Calculated properties

| Crystal | Case | Theory | Remark | Result |
|---|---|---|---|---|
| melt-quenched amorphous InGaZnO$_4$ (quench rate 3 K/ps) | Ga atom (bonded to 4 O; 3.23 Å from the defect) at interstitial H (charge +1; as a hydroxyl; nearest metals Zn at 2.6 Å, Ga at 2.6 Å, Zn at 2.7 Å, In at 2.8 Å and In at 3.2 Å) | HSE06 on r²SCAN geometries | such values missed their lab check; a learned potential made the glass; includes a lasting rearrangement of the glass | quadrupole coupling C_Q of ⁷¹Ga 21.3 MHz |
| amorphous In-Ga oxide (In:Ga = 1:5) | Ga atom (bonded to 4 O; 3.69 Å from the defect) at an O vacancy (charge +2; the missing O was bonded to 1 In and 2 Ga; nearest metals Ga at 2.0 Å, In at 2.4 Å, Ga at 2.5 Å, Ga at 3.4 Å and Ga at 3.7 Å) | LAK on r²SCAN geometries | such values missed their lab check; a learned potential made the glass; the structure isn't a minimum in HSE06; includes a lasting rearrangement of the glass | quadrupole coupling C_Q of ⁷¹Ga 23.6 MHz |
| amorphous multicomponent oxide with In, Ga and Zn cations in a mole ratio of 4:1:1 | Ga atom (bonded to 4 O; 3.74 Å from the defect) at an O vacancy (charge 0; the missing O was bonded to 4 In; nearest metals In at 1.6 Å, In at 2.0 Å, In at 2.2 Å, In at 2.6 Å and Ga at 3.7 Å) | LAK on r²SCAN geometries | such values missed their lab check; a learned potential made the glass; it may ionize in a larger cell | quadrupole coupling C_Q of ⁷¹Ga 13.6 MHz |
| amorphous Ga2O3 | Ga atom (bonded to 4 O at 1.82 to 1.91 Å), defect-free, quenched sample 1 | HSE06 on r²SCAN geometries | such values missed their lab check; a learned potential made the glass | quadrupole coupling C_Q of ⁷¹Ga 14.7 MHz |
| amorphous In-Ga oxide (In:Ga = 1:2) | Ga atom (bonded to 5 O at 1.87 to 2.10 Å), defect-free, quenched sample 1 | HSE06 on r²SCAN geometries | such values missed their lab check; a learned potential made the glass | quadrupole coupling C_Q of ⁷¹Ga -24.0 MHz |
| amorphous In-Ga-Zn oxide (In:Ga:Zn = 1:2:1) | Ga atom (bonded to 4 O; 2.99 Å from the defect) at interstitial H (charge +1; as a hydroxyl; nearest metals Ga at 2.4 Å, Ga at 2.4 Å, Zn at 2.4 Å, Ga at 2.7 Å and Zn at 2.9 Å) | r2SCAN | such values missed their lab check; a learned potential made the glass | quadrupole coupling C_Q of ⁷¹Ga 19.7 MHz; field-gradient asymmetry η 0.81 |
| amorphous multicomponent oxide with In, Ga and Zn cations in a mole ratio of 1:1:2 | Ga atom (bonded to 4 O; 3.79 Å from the defect) at an O vacancy (charge +2; the missing O was bonded to 1 In, 1 Ga and 2 Zn; nearest metals Zn at 2.4 Å, In at 2.5 Å, Zn at 2.7 Å, Zn at 2.9 Å and Ga at 3.0 Å) | HSE06 on r²SCAN geometries | such values missed their lab check; a learned potential made the glass; includes a lasting rearrangement of the glass | quadrupole coupling C_Q of ⁷¹Ga -11.3 MHz |
| amorphous multicomponent oxide with In, Ga and Zn cations in a mole ratio of 1:4:1 | Ga atom (bonded to 5 O; 3.29 Å from the defect) at interstitial H (charge -1; as a hydroxyl; nearest metals Ga at 2.4 Å, In at 2.4 Å, Ga at 2.6 Å, Ga at 2.7 Å and Ga at 3.3 Å) | HSE06 on r²SCAN geometries | such values missed their lab check; a learned potential made the glass; metals trap two of the electrons, and in HSE06 such forms are almost never as stable as charge +1; includes a lasting rearrangement of the glass | quadrupole coupling C_Q of ⁷¹Ga -9.1 MHz |
| amorphous multicomponent oxide with In, Ga and Zn cations in a mole ratio of 1:3:2 | Ga atom (bonded to 5 O; 3.70 Å from the defect) at an O vacancy holding two H (charge 0; as two H on metals; the missing O was bonded to 1 Ga and 3 Zn; nearest metals Ga at 1.8 Å, Zn at 2.0 Å, Zn at 2.2 Å, Zn at 2.2 Å and Ga at 3.0 Å) | r2SCAN | such values missed their lab check; a learned potential made the glass | quadrupole coupling C_Q of ⁷¹Ga 30.9 MHz; field-gradient asymmetry η 0.15 |
| amorphous indium gallium oxide with an atomic In:Ga ratio of 1:1 | Ga atom (bonded to 6 O; 3.43 Å from the defect) at interstitial H (charge -1; as H on metal; nearest metals In at 1.8 Å, Ga at 2.1 Å, In at 2.3 Å, Ga at 3.3 Å and In at 3.4 Å) | LAK on r²SCAN geometries | such values missed their lab check; a learned potential made the glass; usually not the lowest form at this charge | quadrupole coupling C_Q of ⁷¹Ga 18.5 MHz |
| amorphous In-Ga-Zn oxide (In:Ga:Zn = 2:1:1) | Ga atom (bonded to 5 O; to 4 O without the defect; 3.96 Å from the defect) at interstitial H (charge -1; as H on metal; nearest metals In at 1.8 Å, Zn at 1.9 Å, Zn at 1.9 Å, Zn at 2.3 Å and Ga at 3.2 Å) | r2SCAN | such values missed their lab check; a learned potential made the glass; usually not the lowest form at this charge; the sign means little, as η is near 1 | quadrupole coupling C_Q of ⁷¹Ga -18.7 MHz; field-gradient asymmetry η 0.99 |
| amorphous In-Ga-Zn oxide (In:Ga:Zn = 4:2:3) | Ga atom (bonded to 4 O; 3.78 Å from the defect) at interstitial H (charge +1; as a hydroxyl; nearest metals Zn at 2.5 Å, In at 2.6 Å, Ga at 2.6 Å, In at 3.3 Å and Ga at 3.4 Å) | HSE06 on r²SCAN geometries | such values missed their lab check; a learned potential made the glass; includes a lasting rearrangement of the glass | quadrupole coupling C_Q of ⁷¹Ga 14.0 MHz |